Mg2Pd3Ag [P4/mmm] by DFT (r2SCAN) => n(Pd 4d) per atom summed over filled states 9.6, occupied Pd 4d band center relative to the Fermi level -2.91 eV, n(Ag 4d) per atom summed over filled states 9.9, occupied Ag 4d band center relative to the Fermi level -4.36 eV
SrCa3Ni8 [R3m] by DFT (r2SCAN) => n(Ni 3d) per atom summed over filled states 9.0, occupied Ni 3d band center relative to the Fermi level -1.66 eV
Y3Ir2Ga2 [Pbcm] by DFT (r2SCAN) => n(Y 4d) per atom summed over filled states 1.9, occupied Y 4d band center relative to the Fermi level -2.43 eV, n(Ir 5d) per atom summed over filled states 8.1, occupied Ir 5d band center relative to the Fermi level -2.74 eV, n(Ga 4s) per atom summed over filled states 1.2, occupied Ga 4s band center relative to the Fermi level -6.86 eV
KLiInF5 [C2/c] by DFT (r2SCAN) => n(K 3p) per atom summed over filled states 6.0, occupied K 3p band center relative to the valence band maximum -8.93 eV, n(In 5s) per atom summed over filled states 0.4, occupied In 5s band center relative to the valence band maximum -3.83 eV, n(In 5p) per atom summed over filled states 0.5, occupied In 5p band center relative to the valence band maximum -2.10 eV
Ag3Au4Ga2 [C2/m] by DFT (r2SCAN) => n(Ga 4p) per atom summed over filled states 2.5, occupied Ga 4p band center relative to the Fermi level -3.92 eV
LaMg2Sn [P4/mmm] by DFT (r2SCAN) => n(La 5d) per atom summed over filled states 2.9, occupied La 5d band center relative to the Fermi level -1.70 eV, n(La 4f) per atom summed over filled states 0.1, occupied La 4f band center relative to the Fermi level -1.13 eV, n(Sn 5s) per atom summed over filled states 1.5, occupied Sn 5s band center relative to the Fermi level -7.27 eV
RbLiUBr5 [C2/c] by r2SCAN+U => n(Rb 4p) per atom summed over filled states 6.0, occupied Rb 4p band center relative to the valence band maximum -11.27 eV, n(U 6d) per atom summed over filled states 1.7, n(U 5f) per atom summed over filled states 3.2, occupied U 5f band center relative to the valence band maximum -0.14 eV, n(Br 4p) per atom summed over filled states 5.5
C8H20NiO8 [P-1] by r2SCAN+rVV10 => n(O 2p) per atom summed over filled states 4.9, occupied O 2p band center relative to the valence band maximum -4.29 eV
YWO4 [C2] by r2SCAN+U => n(Y 4d) per atom summed over filled states 1.1, occupied Y 4d band center relative to the valence band maximum -5.45 eV, n(W 5d) per atom summed over filled states 3.3, occupied W 5d band center relative to the valence band maximum -5.77 eV, n(O 2p) per atom summed over filled states 4.9, occupied O 2p band center relative to the valence band maximum -5.01 eV
Pt12Ga3Si [P4/mmm] by DFT (r2SCAN) => n(Si 3p) per atom summed over filled states 2.5, occupied Si 3p band center relative to the Fermi level -5.68 eV
SrCu3In3 [Pmmn] by DFT (r2SCAN) => n(Cu 3d) per atom summed over filled states 9.8, occupied Cu 3d band center relative to the Fermi level -3.10 eV, n(In 5s) per atom summed over filled states 1.3, occupied In 5s band center relative to the Fermi level -5.54 eV, n(In 5p) per atom summed over filled states 2.5, occupied In 5p band center relative to the Fermi level -2.86 eV
InSn2 [I4/mmm] by DFT (r2SCAN) => n(Sn 5p) per atom summed over filled states 2.2, occupied Sn 5p band center relative to the Fermi level -3.28 eV